DFT results

Crystal	Symmetry	System	Method	Remark	Result	lab value
rhombohedral Li2TaNbO6	R-3, rhombohedral	-	DFT-PBEsol	doubtful: it includes the strain energy of another functional's geometry	E_form -2.65 eV/atom	-
orthorhombic Ca2PtZn	Amm2, orthorhombic	(010) facet, t_film = 8.5 Å	DFT-PBEsol	-	density of states N(E) averaged over approximately E_F ± 0.2 eV 0.533 states/eV per atom	-
Nb2O5	Pmmn	(010) surface, 12.8 Å film	DFT-r2SCAN	-	IP 6.08 eV	Nb2O5 (phase not stated): ionisation energy 7.79 eV
CuAl2O4	Fd-3m	-	optB86b-vdW	-	maximum site-projected spin moment 0.635 μ_B	-
WMoTe3S	-	sheet	DFT-PBE	doubtful	density of states N(E) averaged over approximately E_F ± 0.4 eV 0.260 states/eV per atom	-
W3S4Se2	-	Sb incorporated on the Se sublattice in a sheet, 25% Sb-doped	DFT-r2SCAN	doubtful	WF 5.85 eV	-
C15b Laves phase CaMgNi4	-	-	DFT-PBE	-	density of states N(E) averaged over approximately E_F ± 0.4 eV 0.915 states/eV per atom	-
orthorhombic Zr3TiN2	Amm2, orthorhombic	(010) facet, t_film = 11.5 Å	DFT (LDA)	doubtful: it includes the strain energy of another functional's geometry	surface formation energy 2.50 J m-2	-